First-principles data

Calculations on Cu substituting for Zn (3-fold site) in Ca3RhZn3 (space group P-1) (1 in 12) with r²SCAN yield a lattice constant a of 4.167 Å, a lattice constant b of 5.795 Å, a lattice constant c of 14.67 Å, a mean distance from the doped site to its 3 nearest neighbours of 2.524 Å and a change in volume per atom of -0.318 %.
Calculations on Si_{Bi} in Pd2AuBi (space group Fm-3m, No. 225) (1-in-8 replacement) with r2SCAN+SOC (remark: doubtful) yield a substitution energy of -0.84 eV.
With HSE, we obtain for Al substituting for Sn in In6Sn (space group R-3) (1 in 5) (remark: doubtful) a density of states within about 0.4 eV of the Fermi level of 0.469 states/eV per atom.
Calculations on the (11-20) surface plane of Hf4ZnInC2 (space group P-6m2, No. 187) (thickness t = 8.2 Å) with HSE yield a density of states within about 0.2 eV of the Fermi level of 0.494 states/eV per atom.
With B3LYP, we obtain for Rb_{Cs} (site 2 of 2) in Cs2GeSe4 (space group C2/m, No. 12) (1-in-12 replacement) a calculated widest gap near the Fermi level of 2.979 eV and a calculated gap between filled and empty levels of 2.979 eV.
Calculations on Hf3ZrCo4Ni4In4 (space group P-43m, No. 215) with r²SCAN yield a net magnetic moment of 0.49 μB per atom.
Calculations on the (11-20) surface plane of Ga2PSb (space group P3m1, No. 156) (thickness t = 4.1 Å) with DFT-LDA yield an electron affinity of 3.96 eV.
With DFT-LDA, we obtain for a neutral La-on-In antisite (12-fold site) in LaCoIn5 (space group P4/mmm) (28-atom cell) a density of states within about 0.4 eV of the Fermi level of 0.602 states/eV per atom.